At the ωB97X-D3(BJ) level, gaseous Ti(NMe2)3(O2CH) (name: tris(dimethylamido)(formato)titanium) shows a Hirshfeld charge on the Ti atom of 0.50 e, a least positive Hirshfeld charge on one dimethylamido ligand of -0.10 e, a most positive Hirshfeld charge on one dimethylamido ligand of -0.04 e and a Hirshfeld charge on the formato ligand of -0.27 e.